Simulation summary

[r2SCAN] monoclinic ZrO2 (P21/c), Cl on O's site next to Sr on Zr's site, charge +3, on the O site with 3 Zr at 2.05 to 2.16 Å, atom: Sr with 7 O at 2.24 to 2.82 Å and 1 Cl at 3.09 Å, part of the defect: ground-state q_Bader(Sr) = 1.61 e
[r²SCAN+rVV10] single Sr atom on freestanding 1T-TiS2 monolayer with two S vacancies at nearest sites on opposite faces, where the atom settles on the sheet: q_Bader(Sr) = 1.61 e, Hirshfeld atomic spin moment, Sr = 0.01 μ_B, total magnetization = 3.98 μ_B, nearest-neighbor Sr–S distance = 2.91 Å, nearest-neighbor Sr–Ti distance = 3.42 Å